DFT results

compound	system	method	remark	result
clean Cu(111)	isopropanol adsorbed, 10 Pa gas pressure, 0.88 nm² cell	transition-state theory on r2SCAN+rVV10	-	log10 of the equilibrium fractional coverage by the intact molecule at 250 °C, ignoring reactions -5.8
clean Pt(111)	tricarbonyl(trimethylenemethane)ruthenium adsorbed on a full inhibitor layer of ethanol (bound by EtOH → C2H5O* + ½ H2; 4.2 per nm²), less one molecule per cell,, 10 Pa gas pressure, 1.67 nm² cell	transition-state theory on r2SCAN+rVV10	not checked against measurements; with estimated vibrations	log10 of the equilibrium fractional coverage by the intact molecule at 250 °C, ignoring reactions -6.9
amorphous Si₃N₄ with 4.3×10¹⁴ cm⁻² NH₂ and 4.3×10¹⁴ cm⁻² NH	MoF6 adsorbed on a full inhibitor layer of acetic acid (bound by AcOH + NH2* → C2H3O2* + NH3; 4.3 per nm²), 10 Pa gas pressure, 1.16 nm² cell	transition-state theory on rev-vdW-DF2//r2SCAN+rVV10	not checked against measurements; one patch of a glass that a learned potential made; the slab has a lower form; with estimated vibrations	log10 of the equilibrium fractional coverage by the intact molecule at 400 °C, ignoring reactions -8.9
clean Ru(0001)	bis(acetylacetonato)dicarbonylruthenium adsorbed on a full inhibitor layer of (dimethylamino)trimethylsilane (bound by SiMe3(NMe2) → SiC5H14N* + ½ H2; 1.9 per nm²), 10 Pa gas pressure, 1.57 nm² cell	transition-state theory on rev-vdW-DF2//r2SCAN+rVV10	not checked against measurements; the inhibitors move aside, over an unknown barrier; with estimated vibrations	log10 of the equilibrium fractional coverage by the intact molecule at 250 °C, ignoring reactions -7.3
clean Mo(110)	H2 adsorbed on a full inhibitor layer of hexanethiol (bound by HexSH → C6H13* + S* + ½ H2; 2.6 per nm²), 10 Pa gas pressure, 1.54 nm² cell	transition-state theory on rev-vdW-DF2//r2SCAN+rVV10	r2SCAN+rVV10 missed its lab check on layers' densities and losses	log10 of the equilibrium fractional coverage by the intact molecule at 250 °C, ignoring reactions -7.1
bare TiN(100)	(1-ethyl-1,4-cyclohexadiene)(ethylbenzene)ruthenium adsorbed on a full inhibitor layer of trimethoxy(propyl)silane (bound by Si(nPr)(OMe)3 → SiC5H13O2* + CH3O*; 1.7 per nm²), less one molecule per cell,, 1.78 nm² cell, gas at 10 Pa	transition-state theory on r2SCAN+rVV10	not checked against measurements; with estimated vibrations	log10 of the equilibrium fractional coverage by the intact molecule at 250 °C, ignoring reactions -4.6
a-SiO₂ (4.1 OH/nm²)	tetrakis(dimethylamido)molybdenum adsorbed on a full inhibitor layer of (dimethylamino)trimethylsilane (bound by SiMe3(NMe2) + H* → SiC3H9* + C2H7N; 2.8 per nm²), less one molecule per cell,, 10 Pa gas pressure, 1.45 nm² cell	transition-state theory on HSE06-D3(BJ)//r2SCAN+rVV10	not checked against measurements; one patch of a glass that a learned potential made; the slab has a lower form; with estimated vibrations	log10 of the equilibrium fractional coverage by the intact molecule at 250 °C, ignoring reactions -8.2
bare W(110)	butyl(dimethylamino)dimethylsilane adsorbed, 1.13 nm² cell, gas at 10 Pa	transition-state theory on r2SCAN+rVV10	crowded by its periodic images	log10 of the equilibrium fractional coverage by the intact molecule at 250 °C, ignoring reactions -0.1
a-HfO₂ (6.7 OH/nm²)	MoCl5 adsorbed on a full inhibitor layer of (dimethylamino)trimethylsilane (bound by SiMe3(NMe2) + H* → SiC3H9* + C2H7N; 2.5 per nm²), 10 Pa gas pressure, 1.19 nm² cell	transition-state theory on r2SCAN+rVV10	not checked against measurements; one patch of a glass that a learned potential made; with estimated vibrations	log10 of the equilibrium fractional coverage by the intact molecule at 400 °C, ignoring reactions -8.0
Cu₂O(100) with a bridging OH density of 5.6 nm⁻², as a model of the native oxide on Cu	MoCl5 adsorbed on a full inhibitor layer of butylphosphonic acid (bound by BuPO3H2 + OH* → PC4H10O3* + H2O; 5.6 per nm²), less one molecule per cell,, 10 Pa gas pressure, 1.43 nm² cell	transition-state theory on optB88-vdW//r2SCAN+rVV10	not checked against measurements; its electronic state is in doubt; the adsorbed precursor is ionized, so this holds only at about one per cell; the reference layer relaxed to a lower form; with estimated vibrations	log10 of the equilibrium fractional coverage by the intact molecule at 400 °C, ignoring reactions -3.9
a-Al₂O₃ (7.2 OH/nm²)	aniline adsorbed, 10 Pa gas pressure, 1.11 nm² cell	transition-state theory on HSE06-D3(BJ)//r2SCAN+rVV10	not checked against measurements; one patch of a glass that a learned potential made; the slab has a lower form	log10 of the equilibrium fractional coverage by the intact molecule at 250 °C, ignoring reactions -0.6
Cl-terminated Si(100)-(2×1), one Cl per surface dimer atom	HfCl4 adsorbed, 10 Pa gas pressure, 1.18 nm² cell	transition-state theory on ωB97M-V//r2SCAN+rVV10	not checked against measurements	log10 of the equilibrium fractional coverage by the intact molecule at 250 °C, ignoring reactions -9.4
(3 NH₂ + 1 NH₃) per 4 top Al atoms on AlN(0001)	bis(ethylcyclopentadienyl)ruthenium adsorbed, 10 Pa gas pressure, 1.00 nm² cell	transition-state theory on rev-vdW-DF2//r2SCAN+rVV10	not checked against measurements; crowded by its periodic images; the polar slab has an unscreened field	log10 of the equilibrium fractional coverage by the intact molecule at 250 °C, ignoring reactions -7.4
a-TiO₂ (4.1 OH/nm²)	bis(ethylcyclopentadienyl)ruthenium adsorbed on a full inhibitor layer of trimethoxy(propyl)silane (bound by Si(nPr)(OMe)3 + H* → SiC5H13O2* + CH4O; 2.0 per nm²), less one molecule per cell,, 10 Pa gas pressure, 1.46 nm² cell	transition-state theory on optB88-vdW//r2SCAN+rVV10	not checked against measurements; one patch of a glass that a learned potential made; with estimated vibrations	log10 of the equilibrium fractional coverage by the intact molecule at 250 °C, ignoring reactions -3.7